Computed values

*CH$_{3}$CH$_{2}$I → *CH$_{3}$CHI + *H on Ru(0001) predosed with iodine to 4.9 atoms nm⁻² (1.02 nm² cell) was studied in RPBE//rev-vdW-DF2 (remark: any barrier to entering the layer is left out), where its energy of the transition state relative to the gas-phase reactant equals 1.97 eV.
Within DFT (r2SCAN), N incorporated on the O sublattice complexed with Sc incorporated on the Zr sublattice in m-zirconia (charge +4, at a 3-fold site of O, C1 symmetry, local vibrational mode: the highest of 2) (remark: the structure may be metastable in r2SCAN) is found to have a share of the mode's kinetic energy (on the defect's N) of 0.69, a share of the mode's kinetic energy (on an O 1.40 Å from the defect's N, the higher in share of 2 such) of 0.16, a share of the mode's kinetic energy (on an O 1.40 Å from the defect's N, the lower in share of 2 such) of 0.12 and a share of the mode's kinetic energy (on an O 1.50 Å from the defect's N) of 0.03.